First-principles data

1. a-InGaO (In:Ga = 1:2), O atom (neighbours Ga at 1.79 Å (which has 4 O), Ga at 1.91 Å (5 O), In at 2.11 Å (5 O), In at 2.51 Å (6 O); 2.61 Å from the defect) at interstitial H (charge -1; as H on metal; nearest metals Ga at 1.6 Å, In at 2.5 Å, Ga at 2.7 Å, Ga at 2.8 Å and In at 3.5 Å): HSE06 on r2SCAN geometries (remark: such values missed their lab check; a learned potential made the glass; usually not the lowest form at this charge; includes a lasting rearrangement of the glass) nuclear quadrupole coupling constant C_Q of ¹⁷O 3.09 MHz, η (EFG) 0.73
2. amorphous mixed oxide of indium, gallium and zinc in the atomic proportions 5:1:3, O atom (bonded to 2 In and 1 Ga; 3.09 Å from the defect) at an O vacancy (charge 0; the missing O was bonded to 2 In and 2 Zn; nearest metals Zn at 1.6 Å, Zn at 1.7 Å, In at 2.0 Å, In at 2.3 Å and Ga at 3.3 Å): LAK on r2SCAN geometries (remark: such values missed their lab check; a learned potential made the glass; the structure isn't a minimum in HSE06) nuclear quadrupole coupling constant C_Q of ¹⁷O 2.60 MHz
3. amorphous mixed oxide of indium, gallium and zinc in the atomic proportions 2:3:1, O atom (bonded to 1 In and 2 Ga; 3.88 Å from the defect) at an O vacancy holding one H (charge -1; as H on metal; the missing O was bonded to 2 In, 1 Ga and 1 Zn; nearest metals In at 1.7 Å, Zn at 2.2 Å, Ga at 2.3 Å, In at 3.1 Å and Ga at 3.4 Å): HSE06 on r2SCAN geometries (remark: such values missed their lab check; a learned potential made the glass; it may ionize in a larger cell; metals trap two of the electrons, and in HSE06 such forms are almost never as stable as charge +1) nuclear quadrupole coupling constant C_Q of ¹⁷O 4.87 MHz
4. amorphous Ga-Zn oxide (Ga:Zn = 2:1), O atom (bonded to 2 Ga and 1 Zn; 3.78 Å from the defect) at interstitial H (charge -1; as a hydroxyl; nearest metals Ga at 2.5 Å, Zn at 2.5 Å, Zn at 2.5 Å, Zn at 2.6 Å and Ga at 2.7 Å): LAK on r2SCAN geometries (remark: such values missed their lab check; a learned potential made the glass; metals trap two of the electrons; includes a lasting rearrangement of the glass) nuclear quadrupole coupling constant C_Q of ¹⁷O 4.78 MHz
5. a-InGaO (In:Ga = 2:1), O atom (bonded to 2 In and 1 Ga; 2.40 Å from the defect) at interstitial H (charge -1; as a hydroxyl; nearest metals In at 2.6 Å, In at 2.6 Å, Ga at 2.8 Å, Ga at 2.9 Å and In at 2.9 Å): LAK on r2SCAN geometries (remark: such values missed their lab check; a learned potential made the glass; it may ionize in a larger cell; metals trap two of the electrons, and in HSE06 such forms are almost never as stable as charge +1; includes a lasting rearrangement of the glass) nuclear quadrupole coupling constant C_Q of ¹⁷O 3.23 MHz
6. a-InGaZnO4 (low density, 5.24 g/cc), O atom (bonded to 1 In and 3 Zn; 2.81 Å from the defect) at an O vacancy with one H 2.1 Å away (charge -1; as H on metal; the missing O was bonded to 2 Ga and 1 Zn; the metals nearest to the vacant site are Ga at 1.4 Å, Ga at 1.4 Å, Zn at 1.9 Å, Ga at 3.8 Å and In at 3.8 Å): LAK on r2SCAN geometries (remark: such values missed their lab check; a learned potential made the glass; metals trap two of the electrons, and in HSE06 such forms are almost never as stable as charge +1) nuclear quadrupole coupling constant C_Q of ¹⁷O -0.91 MHz
7. amorphous mixed oxide of indium, gallium and zinc in the atomic proportions 3:1:1, O atom (bonded to 1 In and 2 Zn; 3.73 Å from the defect) at interstitial H (charge +1; as a hydroxyl; nearest metals Zn at 2.4 Å, Zn at 2.4 Å, In at 2.7 Å, In at 2.9 Å and Ga at 3.0 Å): LAK on r2SCAN geometries (remark: such values missed their lab check; a learned potential made the glass) nuclear quadrupole coupling constant C_Q of ¹⁷O 4.92 MHz
8. amorphous In-Ga-Zn oxide (In:Ga:Zn = 1:4:1), O atom (bonded to 3 Ga; 3.58 Å from the defect) at interstitial H (charge +1; as a hydroxyl; nearest metals Ga at 2.4 Å, Ga at 2.4 Å, Ga at 2.7 Å, In at 3.1 Å and Ga at 3.1 Å): HSE06 on r2SCAN geometries (remark: such values missed their lab check; a learned potential made the glass) nuclear quadrupole coupling constant C_Q of ¹⁷O 6.23 MHz
9. amorphous In-Ga-Zn oxide (In:Ga:Zn = 1:2:1), O atom (bonded to 2 Ga; 3.14 Å from the defect) at an O vacancy (charge 0; the missing O was bonded to 1 In and 2 Zn; nearest metals Zn at 1.6 Å, In at 1.6 Å, Zn at 1.9 Å, Ga at 3.4 Å and Ga at 3.6 Å): r²SCAN (remark: such values missed their lab check; a learned potential made the glass) nuclear quadrupole coupling constant C_Q of ¹⁷O 4.10 MHz, η (EFG) 0.80
10. amorphous mixed oxide of indium, gallium and zinc in the atomic proportions 4:1:1, O atom (bonded to 1 In, 1 Ga and 1 Zn; 3.04 Å from the defect) at an O vacancy (charge +2; the missing O was bonded to 2 In and 1 Ga; nearest metals In at 2.3 Å, Ga at 2.6 Å, In at 2.8 Å, Zn at 3.0 Å and In at 3.8 Å): LAK on r2SCAN geometries (remark: such values missed their lab check; a learned potential made the glass) nuclear quadrupole coupling constant C_Q of ¹⁷O 4.99 MHz
11. a-InGaO (In:Ga = 1:5), O atom (bonded to 3 Ga at 1.85 to 1.93 Å) (the lower in coupling of 2 such), quenched sample no. 8, free of defects: r2SCAN with semicore states (remark: such values missed their lab check; a learned potential made the glass) nuclear quadrupole coupling constant C_Q of ¹⁷O 5.29 MHz
12. amorphous In-Zn oxide (In:Zn = 1:2), O atom (bonded to 2 In and 2 Zn; 3.01 Å from the defect) at an O vacancy holding one H (charge +1; as H on metal; the missing O was bonded to 2 In and 2 Zn; nearest metals Zn at 1.9 Å, In at 2.0 Å, Zn at 2.3 Å, In at 2.4 Å and Zn at 3.3 Å): r²SCAN (remark: such values missed their lab check; a learned potential made the glass) nuclear quadrupole coupling constant C_Q of ¹⁷O 2.21 MHz, η (EFG) 0.79
13. amorphous In-Ga-Zn oxide (In:Ga:Zn = 10:1:1), O atom (bonded to 2 In and 1 Ga; 3.15 Å from the defect) at interstitial H (charge -1; as a hydroxyl; nearest metals In at 2.4 Å, In at 2.7 Å, In at 2.8 Å, Ga at 2.9 Å and In at 3.4 Å): LAK on r2SCAN geometries (remark: such values missed their lab check; a learned potential made the glass; the structure isn't a minimum in HSE06; it may ionize in a larger cell; metals trap two of the electrons, and in HSE06 such forms are almost never as stable as charge +1; includes a lasting rearrangement of the glass) nuclear quadrupole coupling constant C_Q of ¹⁷O 5.09 MHz
14. am-Ga2O3, O atom (bonded to 3 Ga; 2.70 Å from the defect) at an O vacancy with one H 2.5 Å away (charge -1; as H on metal; the missing O was bonded to 3 Ga; the metals nearest to the vacant site are Ga at 1.1 Å, Ga at 1.6 Å, Ga at 2.5 Å, Ga at 3.1 Å and Ga at 3.4 Å): LAK on r2SCAN geometries (remark: such values missed their lab check; a learned potential made the glass; metals trap two of the electrons) nuclear quadrupole coupling constant C_Q of ¹⁷O 5.39 MHz
15. a-InGaO (In:Ga = 1:1), O atom (bonded to 2 In and 1 Ga; 2.83 Å from the defect) at an O vacancy with one H 4.3 Å away (charge -1; as H on metal; the missing O was bonded to 1 In and 2 Ga; the metals nearest to the vacant site are Ga at 1.6 Å, Ga at 1.7 Å, In at 1.8 Å, Ga at 2.7 Å and Ga at 4.2 Å): LAK on r2SCAN geometries (remark: such values missed their lab check; a learned potential made the glass; metals trap two of the electrons, and in HSE06 such forms are almost never as stable as charge +1) nuclear quadrupole coupling constant C_Q of ¹⁷O 4.18 MHz
16. amorphous mixed oxide of indium, gallium and zinc in the atomic proportions 2:1:3, O atom (neighbours Zn at 1.90 Å (which has 4 O), Ga at 1.92 Å (4 O), Zn at 1.96 Å (4 O), In at 2.27 Å (6 O); 2.8 Å from the defect) at an O vacancy (charge +2; the missing O was bonded to 2 In and 1 Zn; nearest metals Zn at 2.4 Å, Zn at 2.6 Å, In at 2.7 Å, In at 3.0 Å and In at 3.1 Å): LAK on r2SCAN geometries (remark: such values missed their lab check; a learned potential made the glass) nuclear quadrupole coupling constant C_Q of ¹⁷O -2.00 MHz, η (EFG) 0.78
17. a-InZnO (In:Zn = 1:1), O atom (bonded to 3 In and 1 Zn; 2.50 Å from the defect) at an O vacancy holding two H (charge 0; as two H on metals; the missing O was bonded to 3 In and 1 Zn; nearest metals Zn at 1.9 Å, In at 2.1 Å, In at 2.2 Å, In at 2.8 Å and In at 3.0 Å): LAK on r2SCAN geometries (remark: such values missed their lab check; a learned potential made the glass) nuclear quadrupole coupling constant C_Q of ¹⁷O 2.13 MHz
18. a-GaZnO (Ga:Zn = 5:1), O atom (bonded to 3 Ga; 3.01 Å from the defect) at an O vacancy holding one H (charge +1; as H on metal; the missing O was bonded to 3 Ga; nearest metals Ga at 1.8 Å, Ga at 2.3 Å, Ga at 3.1 Å, Zn at 3.1 Å and Ga at 3.5 Å): r²SCAN (remark: such values missed their lab check; a learned potential made the glass) nuclear quadrupole coupling constant C_Q of ¹⁷O 5.35 MHz, η (EFG) 0.42
19. amorphous In-Ga oxide (In:Ga = 3:1), O atom (bonded to 3 In and 1 Ga at 2.07 to 2.51 Å), defect-free, quenched sample 8: r2SCAN with semicore states (remark: such values missed their lab check; a learned potential made the glass) nuclear quadrupole coupling constant C_Q of ¹⁷O 2.83 MHz
20. amorphous Ga-Zn oxide (Ga:Zn = 1:1), O atom (bonded to 2 Ga at 1.82 to 1.83 Å), defect-free, quenched sample 8: r2SCAN with semicore states (remark: such values missed their lab check; a learned potential made the glass; the sign means little, as η is near 1) nuclear quadrupole coupling constant C_Q of ¹⁷O -4.88 MHz
21. am-In2O3, O atom (bonded to 4 In at 2.10 to 2.37 Å), quenched sample no. 5, free of defects: LAK on r2SCAN geometries (remark: such values missed their lab check; a learned potential made the glass) nuclear quadrupole coupling constant C_Q of ¹⁷O 1.67 MHz
22. amorphous In-Zn oxide (In:Zn = 5:1), O atom (bonded to 3 In at 2.18 to 2.26 Å), defect-free, quenched sample 4: LAK on r2SCAN geometries (remark: such values missed their lab check; a learned potential made the glass) nuclear quadrupole coupling constant C_Q of ¹⁷O 1.94 MHz
23. amorphous In-Ga-Zn oxide (In:Ga:Zn = 5:1:6), O atom (bonded to 2 In, 1 Ga and 1 Zn; 3.04 Å from the defect) at interstitial H (charge -1; as H on metal; nearest metals In at 1.9 Å, In at 2.1 Å, Zn at 2.7 Å, Zn at 2.9 Å and In at 3.1 Å): HSE06 on r2SCAN geometries (remark: such values missed their lab check; a learned potential made the glass; usually not the lowest form at this charge) nuclear quadrupole coupling constant C_Q of ¹⁷O -2.35 MHz
24. amorphous mixed oxide of indium, gallium and zinc in the atomic proportions 3:2:1, O atom (bonded to 2 In, 1 Ga and 1 Zn; 3.66 Å from the defect) at interstitial H (charge +1; as a hydroxyl; nearest metals Zn at 2.3 Å, Ga at 2.4 Å, In at 2.6 Å, Ga at 3.0 Å and In at 3.0 Å): LAK on r2SCAN geometries (remark: such values missed their lab check; a learned potential made the glass) nuclear quadrupole coupling constant C_Q of ¹⁷O -2.44 MHz